Calculated properties

Formula  Symmetry  Case  Method  Remark  Substitution energy [eV]
AgCd₂GaS₂Se₂  Pm, #6  Al substitutional on Ga, 1 in 4  r2SCAN+SOC  doubtful: it includes the strain energy of another functional's geometry  -0.87
AgIn₂AsS₂  I4̄m2, #119  Se substitutional on As, 1 in 5  SevenNet-l3i5 (machine-learned potential)  -  -0.40
ordered PbS₀.₇₅Se₀.₁₂₅Te₀.₁₂₅  P2/m, #10  Bi substitutional on Pb (site 3 of 4), 1 in 16  hybrid DFT (HSE06)  doubtful: it includes the strain energy of another functional's geometry  1.23
CaCu2O3  Pmmn  Nb substituting for Ca, 1 in 8  DFT (r2SCAN)  doubtful: two programs disagree under PBEsol  -0.08
rhombohedral BaBiO₃  R3̄, #148  Na substitutional on Ba, 1 in 6  DFT (r2SCAN)  -  3.85
MnCo₂  Fd3̄m, #227  Fe substitutional on Mn, 1 in 8  DFT (LDA)  doubtful: it includes the strain energy of another functional's geometry  -0.26
RuCd2C6N6  P-31m  Se substituting for N, 1 in 18  DFT (PBEsol)  -  3.30
Au₅Ag₄  I4/mmm, #139  Cu substitutional on Au (next to 4 Ag and 8 Au), 1 in 15  hybrid DFT (HSE06)  doubtful: it includes the strain energy of another functional's geometry  0.07
MoP  P3m1, #156  Sr substitutional on Mo, 1 in 18  hybrid DFT (HSE06)  doubtful  3.98
ordered Hf₀.₂₅Zr₀.₇₅S₀.₂₅Te₁.₇₅  P3m1, #156  Y substitutional on Hf, 1 in 4  r2SCAN+D3(BJ)-ATM  -  -0.80
ordered Si₀.₅Ge₀.₂₅Sn₀.₂₅  R3̄m, #166  Sb substitutional on Si (next to 3 Ge and 1 Sn), 1 in 16  DFT (r2SCAN)  -  0.52
ordered ReS₀.₅Se₁.₅  P1̄, #2  Br substitutional on Se (site 2 of 3), 1 in 18  HSE06+D3(BJ)  doubtful: it includes the strain energy of another functional's geometry  1.19